Simulation summary

Calculations on STAS (TaAl3Sr3Si2O14) with G₀W₀@r2SCAN yield a p-type Fermi surface complexity factor Nv*K* from G0W0 of 4.9, a mh* (G0W0, lightest direction) of 0.99 m_0, a G0W0 hole effective mass along the heaviest direction of 33.55 m_0, an assured hole complexity factor (G0W0) of 4.3 and an assured hole density-of-states effective mass (G0W0) of 6.12 m_0.